Simulation summary

At the r2SCAN+rVV10 level, Ba4Sb2SiS11 (space group #36) shows a field gradient Vzz (Si) of -0.91 ×10²¹ V/m² and a field gradient's asymmetry (Si) of 0.54.

According to r2SCAN meta-GGA, Sr5V2N6 (space group C2/c) has a field gradient Vzz (V) of -5.12 ×10²¹ V/m², a field gradient's asymmetry (V) of 0.22, a quadrupole coupling size (V) of 6.44 MHz and a highest NQR line (V) of 1.37 MHz.

At the r2SCAN meta-GGA level, LaIrF6 (space group P-31c) shows a field gradient Vzz (La) of -3.74 ×10²¹ V/m², a field gradient's asymmetry (La) of 0.00, a quadrupole coupling size (La) of 18.6 MHz, a highest NQR line (La) of 3.99 MHz, a field gradient Vzz (F) of 14.3 ×10²¹ V/m² and a field gradient's asymmetry (F) of 0.09.

According to r2SCAN meta-GGA, EuB4O7 (space group Pmn21) has a field gradient Vzz (Eu) of 6.40 ×10²¹ V/m², a field gradient's asymmetry (Eu) of 0.83, a quadrupole coupling size (Eu) of 140 MHz and a highest NQR line (Eu) of 38.0 MHz.

According to r2SCAN+rVV10, HgPbKCl5 (space group #15) has a field gradient Vzz (K) of 1.86 ×10²¹ V/m², a field gradient's asymmetry (K) of 0.09, a quadrupole coupling size (K) of 2.72 MHz, a highest NQR line (K) of 1.36 MHz, a field gradient Vzz (Pb) of -17.6 ×10²¹ V/m² and a field gradient's asymmetry (Pb) of 0.13.

At the r2SCAN meta-GGA level, Sc4ZrAl5 (space group P4/mmm) shows a field gradient Vzz (Zr) of 1.78 ×10²¹ V/m², a field gradient's asymmetry (Zr) of 0.00, a quadrupole coupling size (Zr) of 7.57 MHz and a highest NQR line (Zr) of 2.27 MHz.

At the r2SCAN+rVV10 level, Sr5SbP2 (space group I4/mcm) shows a field gradient Vzz (Sb) of -2.56 ×10²¹ V/m², a field gradient's asymmetry (Sb) of 0.00, a quadrupole coupling size (Sb) of 33.7 MHz, a highest NQR line (Sb) of 10.1 MHz, a field gradient Vzz (P) of -1.81 ×10²¹ V/m² and a field gradient's asymmetry (P) of 0.33.

At the r2SCAN meta-GGA level, EuZn2P2 (space group P-3m1) shows a field gradient Vzz (Eu) of -0.95 ×10²¹ V/m², a field gradient's asymmetry (Eu) of 0.00, a quadrupole coupling size (Eu) of 20.7 MHz, a highest NQR line (Eu) of 6.21 MHz, a field gradient Vzz (Zn) of 1.02 ×10²¹ V/m² and a field gradient's asymmetry (Zn) of 0.00.

At the r2SCAN+rVV10 level, AuAsAt (space group #2) shows a field gradient Vzz (As) of -9.34 ×10²¹ V/m², a field gradient's asymmetry (As) of 0.56, a quadrupole coupling size (As) of 70.2 MHz, a highest NQR line (As) of 36.9 MHz, a field gradient Vzz (At) of -104 ×10²¹ V/m² and a field gradient's asymmetry (At) of 0.32.

According to r2SCAN+U, Rb2Sr2NpO6 (space group C2/m) has a field gradient Vzz (Rb) of -8.15 ×10²¹ V/m², a field gradient's asymmetry (Rb) of 0.24, a quadrupole coupling size (Rb) of 26.3 MHz, a highest NQR line (Rb) of 13.3 MHz, a field gradient Vzz (Sr) of 8.95 ×10²¹ V/m² and a field gradient's asymmetry (Sr) of 0.17.

At the r2SCAN meta-GGA level, Fe3CrB2 (space group #42) shows a field gradient Vzz (Cr) of -3.56 ×10²¹ V/m², a field gradient's asymmetry (Cr) of 0.44, a quadrupole coupling size (Cr) of 12.9 MHz, a highest NQR line (Cr) of 6.66 MHz, a field gradient Vzz (B) of 1.08 ×10²¹ V/m² and a field gradient's asymmetry (B) of 0.41.

At the r2SCAN+rVV10 level, MoW2Se2S4 (space group #156) shows a field gradient Vzz (Mo) of -8.24 ×10²¹ V/m², a field gradient's asymmetry (Mo) of 0.00, a quadrupole coupling size (Mo) of 4.39 MHz and a highest NQR line (Mo) of 1.32 MHz.

According to r2SCAN meta-GGA, GaAuO2 (space group #194) has a field gradient Vzz (Ga) of 3.88 ×10²¹ V/m², a field gradient's asymmetry (Ga) of 0.00, a quadrupole coupling size (Ga) of 16.0 MHz, a highest NQR line (Ga) of 8.01 MHz, a field gradient Vzz (O) of 4.31 ×10²¹ V/m² and a field gradient's asymmetry (O) of 0.00.

At the r2SCAN meta-GGA level, Bi2MnSc6 (space group #189) shows a field gradient Vzz (Mn) of -0.21 ×10²¹ V/m², a field gradient's asymmetry (Mn) of 0.00, a quadrupole coupling size (Mn) of 1.69 MHz, a highest NQR line (Mn) of 0.506 MHz, a field gradient Vzz (Bi) of 4.24 ×10²¹ V/m² and a field gradient's asymmetry (Bi) of 0.00.

According to r2SCAN+rVV10, ThCe2Ba3As6 (space group #12) has a field gradient Vzz (Th) of 9.60 ×10²¹ V/m², a field gradient's asymmetry (Th) of 0.01, a quadrupole coupling size (Th) of 722 MHz and a highest NQR line (Th) of 216 MHz.

According to r2SCAN meta-GGA, AgGeTaO5 (space group C2/c) has a field gradient Vzz (Ag) of 8.48 ×10²¹ V/m², a field gradient's asymmetry (Ag) of 0.30, a field gradient Vzz (Ge) of -1.79 ×10²¹ V/m², a field gradient's asymmetry (Ge) of 0.23, a quadrupole coupling size (Ge) of 8.47 MHz and a highest NQR line (Ge) of 1.41 MHz.

According to r2SCAN+U, Na2TlCrF8 (space group Cmmm) has a field gradient Vzz (Cr) of -6.31 ×10²¹ V/m², a field gradient's asymmetry (Cr) of 0.22, a quadrupole coupling size (Cr) of 22.9 MHz and a highest NQR line (Cr) of 11.5 MHz.

At the r2SCAN+rVV10 level, SnTl2Cs2Br6 (space group #12) shows a field gradient Vzz (Sn) of -0.64 ×10²¹ V/m² and a field gradient's asymmetry (Sn) of 0.02.

According to r2SCAN meta-GGA, RuAlSrO6 (space group #149) has a field gradient Vzz (O) of 7.29 ×10²¹ V/m², a field gradient's asymmetry (O) of 0.78, a quadrupole coupling size (O) of 4.51 MHz and a highest NQR line (O) of 1.24 MHz.

At the r2SCAN meta-GGA level, BaB2Se6 (space group Cmce) shows a field gradient Vzz (Ba) of -7.36 ×10²¹ V/m², a field gradient's asymmetry (Ba) of 0.28, a quadrupole coupling size (Ba) of 42.0 MHz, a highest NQR line (Ba) of 21.3 MHz, a field gradient Vzz (B) of 0.143 ×10²¹ V/m² and a field gradient's asymmetry (B) of 0.96.

At the r2SCAN meta-GGA level, AlNb (space group #65) shows a field gradient Vzz (Nb) of 6.20 ×10²¹ V/m², a field gradient's asymmetry (Nb) of 0.01, a quadrupole coupling size (Nb) of 47.9 MHz, a highest NQR line (Nb) of 7.99 MHz, a field gradient Vzz (Al) of -2.87 ×10²¹ V/m² and a field gradient's asymmetry (Al) of 0.03.

At the r2SCAN meta-GGA level, Ir4YB4 (space group #86) shows a field gradient Vzz (Y) of 6.03 ×10²¹ V/m², a field gradient's asymmetry (Y) of 0.00, a field gradient Vzz (B) of 1.40 ×10²¹ V/m², a field gradient's asymmetry (B) of 0.65, a quadrupole coupling size (B) of 1.38 MHz and a highest NQR line (B) of 0.735 MHz.

At the r2SCAN meta-GGA level, Au3Sr2 (space group #166) shows a field gradient Vzz (Sr) of 0.38 ×10²¹ V/m², a field gradient's asymmetry (Sr) of 0.00, a quadrupole coupling size (Sr) of 2.78 MHz and a highest NQR line (Sr) of 0.464 MHz.

According to r2SCAN+rVV10, Ag2GeTe3 (space group Imm2) has a field gradient Vzz (Ag) of 1.77 ×10²¹ V/m², a field gradient's asymmetry (Ag) of 0.51, a field gradient Vzz (Ge) of 6.07 ×10²¹ V/m², a field gradient's asymmetry (Ge) of 0.97, a quadrupole coupling size (Ge) of 28.8 MHz and a highest NQR line (Ge) of 4.40 MHz.